Simulation summary

formula & space group & system & theory & remark & result & experiment \\
\hline
ordered Ti$_{0.5}$Zr$_{0.5}$SeTe & - & 2D sheet, on the lattice of HfZrSe2Te2 & BLYP & doubtful & work function 4.7 eV & - \\
Si$_{2}$N$_{2}$O & Imm2, #44 & - & DFT-PBEsol & - & elastic Debye temperature 803.4 K & - \\
ordered SrHf$_{0.5}$Zr$_{0.5}$O$_{3}$ & Fm$\bar{3}$m, #225 & at 3 GPa & LAK & doubtful & hole mass (harmonic mean over directions) 1.275 m_e & - \\
PrNi$_{2}$B$_{2}$C & I4/mmm, #139 & -1.2% biaxial strain in the (110) plane & SevenNet-0 (machine-learned potential) & - & volume 11 Å³/atom & - \\
WO3 & P4/nmm & -2% biaxial strain in the (001) plane & DFT-PBEsol & without LO-TO splitting & top optical phonon 1103 cm-1 & - \\
AlRe$_{3}$ & Fm$\bar{3}$m, #225 & - & DFT-PBEsol & - & density 17.00 g/cm³; mean distance to the nearest neighbour 2.649 Å; lattice constant a 6.117 Å; mean distance from the Re site to its 8 nearest neighbours 2.649 Å & - \\
PtPdSi$_{2}$ & Pmn2$_{1}$, #31 & - & DFT-r2SCAN & - & density of states within about 0.2 eV of the Fermi level 0.223 states/eV per atom & - \\
Pb$_{2}$AsVO$_{6}$ & Amm2, #38 & - & SCAN & doubtful: it includes the strain energy of another functional's geometry & energy of formation -1.8 eV/atom & - \\
CdI$_{2}$ & - & 2D sheet, +2% biaxial strain in its plane & HSEsol & - & ionization energy 7.1 eV & - \\
Nb2PtCu & P4/mmm & - & DFT-PBE & - & volume 16 Å³/atom & - \\
Ag2Nb4O11 & C2/m & - & SevenNet-0+D3(BJ) (machine-learned potential) & - & lowest optical phonon at the zone centre (negative if imaginary) 39.06 cm⁻¹ & - \\
LiInTe$_{2}$ & P3m1, #156 & - & DFT-HSE06 & - & calculated band gap 0.5 eV & LiInTe2 (tetragonal, I-42d): band gap 1.5 eV (direct) \\